## chalcostibite CuSbS₂, at 8 gigapascals
r2SCAN meta-GGA results
d_max from Cu to its first coordination shell: 2.253 Å
(V − V_0)/V_0: -10.74 %

## orthorhombic Cu₂GeS₃ in Imm2, uniaxial strain ∥ [010]: -1.5%
r2SCAN meta-GGA results
d_max from Cu to its first coordination shell: 2.295 Å
mean lateral strain ε_lat: 0.428 %